{"compound": "B2 LaIn", "method": "AM05", "DOS within ~0.2 eV of EF [states/eV per atom]": 0.556, "mean Fermi velocity ⟨vF⟩ [10⁵ m/s]": 3.476}
{"compound": "trigonal Sn5Si2C", "space_group": "P3m1", "system": "pressure: 8 GPa", "method": "DFT-PBEsol", "DOS within ~0.2 eV of EF [states/eV per atom]": 0.291}
{"compound": "hexagonal Li2Ti", "space_group": "P6/mmm", "method": "BEEF-vdW", "DOS within ~0.2 eV of EF [states/eV per atom]": 0.937, "mean Fermi velocity ⟨vF⟩ [10⁵ m/s]": 3.122, "isotropic shear modulus μ (Hill approximation) [GPa]": 17.39, "isotropic Young's modulus in the Voigt–Reuss–Hill (VRH) scheme [GPa]": 45.10, "c11 [GPa]": 59.51, "c12 [GPa]": 27.16}
{"compound": "trigonal RhIrSrO6", "space_group": "P312", "method": "DFT-PBEsol", "DOS within ~0.2 eV of EF [states/eV per atom]": 0.773, "spin polarization near the Fermi level [%]": 22.76, "isotropic shear modulus μ (Hill approximation) [GPa]": 37.02, "isotropic Young's modulus in the Voigt–Reuss–Hill (VRH) scheme [GPa]": 98.41, "c11 [GPa]": 210.6, "c12 [GPa]": 129.3}
{"compound": "trigonal Zn2Ba3", "space_group": "P-3m1", "method": "AM05", "DOS within ~0.2 eV of EF [states/eV per atom]": 1.176}
{"compound": "C54 titanium disilicide", "space_group": "Fddd", "system": "+2.4% [001] uniaxial strain, lateral dimensions fixed", "lab value": "unstrained TiSi2 (Fddd): plasma energy 4.2 eV (optical)", "method": "DFT-r2SCAN", "DOS within ~0.2 eV of EF [states/eV per atom]": 0.363, "Drude plasma energy ħω_p averaged over directions [eV]": 5.255, "directionally averaged resistivity–mean free path product [10⁻¹⁶ Ω m²]": 11.95, "uniaxial normal stress (compression negative) [GPa]": 9.236}
{"compound": "Cu3RhAl4", "space_group": "Cmmm", "method": "DFT-HSE06", "DOS within ~0.2 eV of EF [states/eV per atom]": 0.162}
{"compound": "CrB-type scandium monosilicide", "system": "pressure: 2.5 GPa", "method": "DFT (LDA)", "DOS within ~0.2 eV of EF [states/eV per atom]": 0.513, "mean Fermi velocity ⟨vF⟩ [10⁵ m/s]": 4.314}
{"compound": "hexagonal Y3CuSi2Al3", "space_group": "P-62m", "method": "DFT-PBEsol", "DOS within ~0.2 eV of EF [states/eV per atom]": 0.481, "isotropic shear modulus μ (Hill approximation) [GPa]": 63.94, "isotropic Young's modulus in the Voigt–Reuss–Hill (VRH) scheme [GPa]": 156.5, "c11 [GPa]": 155.9, "c12 [GPa]": 56.52, "c13 [GPa]": 63.25}
{"compound": "FeB-type titanium monosilicide", "system": "under biaxial strain of +1% in the (001) plane, other dimensions fixed", "method": "DFT-HSE06", "DOS within ~0.2 eV of EF [states/eV per atom]": 0.186, "strain-induced change in total energy [meV per atom]": 3.509, "average in-plane stress (tensile positive) [GPa]": 3.697}
{"compound": "tetragonal Zn2AuSc", "space_group": "I4/mmm", "system": "in the unit cell of ScIrZn2", "method": "optB88-vdW", "DOS within ~0.2 eV of EF [states/eV per atom]": 0.493, "mean Fermi velocity ⟨vF⟩ [10⁵ m/s]": 4.442}
{"compound": "Zr5Ni3", "space_group": "P4/mmm", "method": "vdW-DF3-opt2", "DOS within ~0.2 eV of EF [states/eV per atom]": 1.072}
{"compound": "tetragonal Zn2RuCa", "space_group": "P4/mmm", "method": "HSE12+SOC", "DOS within ~0.2 eV of EF [states/eV per atom]": 0.302, "mean Fermi velocity ⟨vF⟩ [10⁵ m/s]": 3.984}
{"compound": "tetragonal Hf3Te2", "space_group": "I4/mmm", "system": "+4.5% [100] uniaxial strain, lateral dimensions fixed", "method": "r2SCAN+rVV10", "DOS within ~0.2 eV of EF [states/eV per atom]": 0.463, "strain-induced change in total energy [meV per atom]": 21.17, "uniaxial normal stress (compression negative) [GPa]": 6.066}
{"compound": "cubic GaIn3", "space_group": "Pm-3m", "system": "in the unit cell of In3Sn", "method": "BEEF-vdW", "remark": "doubtful", "DOS within ~0.2 eV of EF [states/eV per atom]": 0.676, "mean Fermi velocity ⟨vF⟩ [10⁵ m/s]": 8.234}
{"compound": "Heusler InPt2Sc", "method": "WC+SOC", "DOS within ~0.2 eV of EF [states/eV per atom]": 0.468, "mean Fermi velocity ⟨vF⟩ [10⁵ m/s]": 6.968}
{"compound": "orthorhombic Al5Ta3", "space_group": "Fmm2", "method": "DFT-PBEsol", "remark": "doubtful: the average over energy may be far from the value at the Fermi level itself, and can even change the other way", "DOS within ~0.2 eV of EF [states/eV per atom]": 0.628}
{"compound": "PdSn", "space_group": "Cmcm", "method": "DFT-HSE06", "DOS within ~0.2 eV of EF [states/eV per atom]": 0.268, "mean Fermi velocity ⟨vF⟩ [10⁵ m/s]": 9.950}
{"compound": "tetragonal TiNbGe", "space_group": "I4/mmm", "method": "vdW-DF-cx", "DOS within ~0.2 eV of EF [states/eV per atom]": 0.646}
{"compound": "hexagonal yttrium disilicide", "system": "+1.2% strain applied along the [1-100] axis", "method": "DFT (LDA)", "DOS within ~0.2 eV of EF [states/eV per atom]": 0.568, "mean Fermi velocity ⟨vF⟩ [10⁵ m/s]": 6.917, "uniaxial normal stress (compression negative) [GPa]": -1.431}
{"compound": "Nb2CSb MAX phase", "space_group": "P63/mmc", "method": "MS1", "DOS within ~0.2 eV of EF [states/eV per atom]": 0.552}
{"compound": "orthorhombic NiV2", "space_group": "Fmmm", "method": "HSEsol", "DOS within ~0.2 eV of EF [states/eV per atom]": 0.650, "mean Fermi velocity ⟨vF⟩ [10⁵ m/s]": 4.670}
{"compound": "orthorhombic CoCrNb", "space_group": "Imma", "method": "r2SCAN+rVV10", "DOS within ~0.2 eV of EF [states/eV per atom]": 1.242}
{"compound": "cubic AlRh7", "space_group": "Fm-3m", "method": "rMS-RPBEl", "DOS within ~0.2 eV of EF [states/eV per atom]": 0.927}